DFT results

Crystal  Symmetry  Case  Functional  Result
HfZrC2  P4/mmm  (110) surface, 9.4 Å film  PBE  specific surface energy 1.7 J/m2
delta-Al3Ni2  -  (10-10) surface, 10.5 Å film  SevenNet-0 (machine-learned potential)  specific surface energy 1.7 J/m2
In4Te3  R-3m  (10-11) surface, 7.4 Å film  r2SCAN  vacuum work function 4.2 eV
Ga4Te3S  P1  iron replacing gallium (Fe_Ga) (site 4 of 4), 1 in 16  HSE06  net spin magnetisation per cell 5 Bohr magnetons; maximum spin magnetic moment on a single atom 3.645 Bohr magnetons